Computed values

Within r²SCAN, La2AuGa4Al3 (P-4m2, #115) is found to have a formation energy of -0.60 eV per atom.
Within r2SCAN+U, Na3Fe2O6 (C2, #5) is found to have a formation energy of -1.49 eV per atom.
NiPt2F8 (C2/m, #12) was studied in r2SCAN+U, where its formation energy equals -1.57 eV per atom.
beta-vanadyl phosphate was studied in r²SCAN, where its formation energy equals -2.43 eV per atom. Measurements on VO(PO4) (phase not stated) find a formation enthalpy of -1658.5 kJ/mol (298 K).
Within r2SCAN+rVV10, PbSn2I6 (R-3m, #166) is found to have a formation energy of -0.59 eV per atom.
YMg2Co (P-1, #2) was studied in r²SCAN, where its formation energy equals -0.03 eV per atom.
Within r²SCAN, CdMnCrS4 (Imma, #74) is found to have a formation energy of -0.92 eV per atom.
Within r²SCAN, Ca3Pd7P4 (C2/m, #12) is found to have a formation energy of -0.89 eV per atom.
Within r2SCAN+U, KLi2CeI6 (R3, #146) is found to have a formation energy of -1.56 eV per atom.
Within r²SCAN, In12Ga4Ir2O15 (Pnn2, #34) is found to have a formation energy of -1.55 eV per atom.
Within r2SCAN+U, Li4Sn3V5O16 (P1, #1) is found to have a formation energy of -2.27 eV per atom.
La2Ag6Zn (P-3m1, #164) was studied in r²SCAN, where its formation energy equals -0.20 eV per atom.
Within r²SCAN, Sr3Tl5 (Cmcm, #63) is found to have a formation energy of -0.44 eV per atom.
Within r²SCAN, Y3In2Ga2 (C2/m, #12) is found to have a formation energy of -0.66 eV per atom.
Within r²SCAN, La3Rh2Ir7 (R-3m, #166) is found to have a formation energy of -0.61 eV per atom.
Cs2As2H5 (Cc, #9) was studied in r²SCAN, where its formation energy equals -0.20 eV per atom.
C11H8Cl4N3ORe (P-1, #2) was studied in r2SCAN+rVV10, where its formation energy equals -0.19 eV per atom.
La2Au5Al8Si2 (Cmmm, #65) was studied in r²SCAN, where its formation energy equals -0.67 eV per atom.
Within r2SCAN+rVV10, NaAg2OsBr8 (P2/m, #10) is found to have a formation energy of -0.53 eV per atom.
AgSb4Te7 (P-3m1) was studied in r2SCAN+rVV10, where its formation energy equals -0.12 eV per atom.
Within r2SCAN+rVV10, C6H3CsN2O6 (P-1, #2) is found to have a formation energy of -0.47 eV per atom.
TiNb3Al2C2 (P3m1, #156) was studied in r²SCAN, where its formation energy equals -0.66 eV per atom.
Within r²SCAN, Li3Ni3Sn2 (R3m, #160) is found to have a formation energy of -0.28 eV per atom.
Within r2SCAN+rVV10, KLi2ScI6 (R3, #146) is found to have a formation energy of -1.42 eV per atom.